Simulation summary

Q: What does DFT (PBE) give for a 2D sheet of CrBr3?
A: The ionization energy is 6.29 eV.

Q: What does DFT (r2SCAN) give for TaWRe in Amm2?
A: The volume is 16.1 Å³/atom.